crystal & symmetry & functional & remark & electron band mass [mₑ] \\
\hline
orthorhombic BaCdSnO$_4$ & Pmc2$_1$ & hybrid DFT (HSE06) & - & 0.32 \\
rhombohedral Pb$_3$CdS$_2$Se$_2$ & R3m & DFT (r2SCAN) & doubtful & 0.18 \\
tetragonal SnZn$_4$Se$_5$ & I-4m2 & TASK & - & 0.66 \\
rhombohedral CsCl$_3$ & R-3m & HISS & - & 0.90 \\
YLuCu2Te4 & P2/m & optPBE-vdW & - & 0.29 \\
hexagonal ordered Mg$_{0.5}$Cd$_{0.5}$I & P6$_3$/mmc & DFT (LDA) & - & 0.39 \\
rhombohedral Mg$_7$Se$_6$Te & R3m & DFT-PBEsol & - & 0.18 \\
trigonal Zn$_5$HgS$_2$Te$_4$ & P3m1 & hybrid DFT (HSE06) & - & 0.12 \\
orthorhombic PbYAgS$_2$Se & Cmcm & LMBJ & - & 0.48 \\
rhombohedral PbZn$_3$Se$_4$ & R3m & DFT (r2SCAN) & - & 0.62 \\
trigonal K$_3$Ta$_2$PO$_9$ & P-3m1 & r2SCAN+D3(BJ)-ATM & - & 0.59 \\
Cd5SSe4 & I-4 & DFT-PBEsol & - & 0.06 \\
trigonal copper(I) phosphate & P-3m1 & rVV10 & - & 0.80 \\
CdSn2ZnO4 & Pm & DFT (r2SCAN) & - & 0.26 \\
YGaTe2 & Amm2 & DFT (r2SCAN) & - & 0.11 \\
cubic Rb$_3$SbSe$_4$ & I-43m & DFT (LDA) & - & 0.56 \\
Sb3O4Br & P4/mmm & DFT (LDA) & - & 0.25 \\
hexagonal AuCuIn$_2$O$_4$ & P-6m2 & DFT (r2SCAN) & - & 0.46 \\
MgK2ZnH2F4 & I4/mmm & r2SCAN+D4 & - & 0.69 \\
trigonal In$_5$AlP$_6$ & P3m1 & DFT (LDA) & - & 0.08 \\
SrFe2O6 & P-31m & PBEsol+U+SOC & not the ground state & 1.42 \\
AlIn4P4Sb & P1 & DFT (r2SCAN) & - & 0.09 \\
rhombohedral Na$_2$ZnGeCl$_6$ & R3 & vdW-DF3-opt1 & - & 0.83 \\
rhombohedral Ga$_4$Al$_3$N$_7$ & R3m & hybrid DFT (HSE06) & - & 0.35 \\